Formula & Symmetry & Case & Functional & Ionization energy [eV] \\
\hline
orthorhombic CuGa$_2$O(SeO$_3$)$_3$ & Pmna & (001)-oriented surface, top layer O, then Se, from the bulk band edges & HSE06 & 7.15 \\